compound; symmetry; system; functional; γ_surf [J m⁻²]
B1 lead sulfide(001); -; t_film = 14.7 Å; GGA-PBE; 0.2
Ga4AlAs5; I-4; (100) surface, 9.0 Å film; PET-OMat-S (machine-learned potential); 0.8